* Fe4PtPd2Ni3 [P4mm]: BLYP N(E) within ~0.4 eV of EF 0.946 states/eV per atom, spin polarization near the Fermi level -52.44 %, highest spin magnetic moment among all atomic sites 2.882 μ_B
* TaW2Mo4 [Cm]: PBEsol calculated energy gap 0.0 eV
* AgCu6 [Immm], (110) surface, 4.2 Å film: PBEsol (remark: doubtful) N(E) within ~0.2 eV of EF 0.363 states/eV per atom
* LiLaGe2 (001) surface [Pnma, no. 62], 16.2 Å film: r2SCAN+SOC (remark: doubtful: it includes the strain energy of another functional's geometry) specific surface energy 1.0 J m⁻²
* Pb2CdSSe2 [Imm2]: HSE12s calculated energy gap 0.9 eV
* ScZr3Ru4 (10-10) surface [R-3m, no. 166], 6.6 Å film: r²SCAN specific surface energy 2.5 J m⁻²
* Ru3CuAl8 (010) surface [Immm, no. 71], 8.3 Å film: HSE06 (remark: doubtful) work function Φ 3.2 eV
* In4Al3P6As [R3m, no. 160], neutral P_In (site 2 of 4), 42-atom cell, from the pure elements: HSE06 (remark: doubtful: it includes the strain energy of another functional's geometry) defect formation energy 2.7 eV
* ordered Mg0.5Cd0.5Se0.5Te0.5 [R3m, no. 160], Zn_Cd, 25% Zn: HSE06 a-axis lattice constant 4.402 Å, unit-cell parameter c 21.53 Å, average distance from the impurity site to the 4 nearest atoms 2.617 Å, volume change per atom -2.481 %
* Cs2YbCl4 [I4/mmm]: MACE-MPA-0 (machine-learned potential) formation enthalpy -2.4 eV per atom
* Y2Sc2O [P4/mmm]: r²SCAN N(E) within ~0.4 eV of EF 1.054 states/eV per atom
* CrB-type niobium monoboride (100) surface, 4.9 Å film: HSE06 work function Φ 3.8 eV; vs experiment: NbB (Cmcm): work function 3.61 eV (298 K)
* TiAu2Al, (110) surface slab, about 9 Å thick: TASK (remark: doubtful) work function Φ 4.1 eV
* Hf2IrAl3 (10-10) surface [P6_3/mmc, no. 194], 9.0 Å film: PBEsol work function Φ 3.9 eV
* Z phase (NbCrN), Cu_Cr, 1 in 8: PBEsol+DMFT largest paramagnetic-state d-shell local moment at long times 0.299 μ_B, highest instantaneous on-site magnetic moment of the d electrons 1.991 μ_B
* In7As5Sb2 [Cm, no. 8]: HSE06 calculated energy separation between the highest filled and lowest empty states 0.084 eV
* thortveitite (Sc2Si2O7) [C2/m]: SevenNet-l3i5 (machine-learned potential) formation enthalpy -3.2 eV per atom
* VGaO3 [Cmcm]: PBEsol (remark: not the ground state) formation enthalpy -2.0 eV per atom
* ordered Si0.5Ge0.5 (001) surface [P4_122, no. 91], 4.2 Å film, hydrogen-capped: PBEsol ionisation energy 5.5 eV
* Au3Sb2 [Pbam, no. 55]: HSE06 calculated energy gap 0.0 eV
* Sc2In3Ga3N8 [Cm], neutral Ga vacancy (site 3 of 3), 32-atom cell: r2SCAN+D3(BJ)-ATM (remark: doubtful: the cell, or its vacuum, may be too small for this result) total spin moment ms of the cell 1 μ_B, highest spin magnetic moment among all atomic sites 0.569 μ_B
* In3AlPAs3 [Pm], Cd substituting for Al, 1 in 4: r²SCAN a-axis lattice constant 7.294 Å, lattice constant b 4.220 Å, unit-cell parameter c 7.321 Å, average distance from the impurity site to the 4 nearest atoms 2.628 Å, volume change per atom 1.153 %
* K2AgAuS2 [C2/m], (010) surface, 9.5 Å film: r²SCAN electron affinity (EA) 2.1 eV
* Ca3Mg4Y2, (0001) film, about 10 Å thick (on the ordered crystal's own axes): SCAN+rVV10 N(E) within ~0.2 eV of EF 0.999 states/eV per atom
* Ba9In4N [P-1, no. 2], neutral Ba_In, 28-atom cell, from the pure elements: HSE06 (remark: doubtful: it includes the strain energy of another functional's geometry) defect formation energy 1.1 eV
* In8BiAs9 [Cm, no. 8], middle pair: SevenNet-0+D3(BJ) (machine-learned potential) energy of the pair relative to the two isolated defects -0.032 eV
* Mg5ZnO6 [R3, no. 146], In_Mg (site 3 of 3), 1 in 20: HSE06 calculated maximum gap around the Fermi energy 3.913 eV, calculated energy separation between the highest filled and lowest empty states 0.000 eV
* In2AlAs3 (010) surface [Imm2, no. 44], 18.9 Å film: HSE06@PBE calculated energy gap 1.3 eV
* MnRh2Al3 (101) surface [P4/mmm, no. 123], 11.2 Å film: r²SCAN calculated energy gap 0.0 eV
* LaTlI [P-3m1], sheet, 2 layers: HSE06+D3 ionisation energy 4.1 eV
* YGa6 [P4/nbm, no. 125]: LDA N(E) within ~0.4 eV of EF 0.171 states/eV per atom
* Pd2CuIn4 (10-11) surface [R-3m, no. 166], 10.9 Å film: r²SCAN N(E) within ~0.2 eV of EF 0.371 states/eV per atom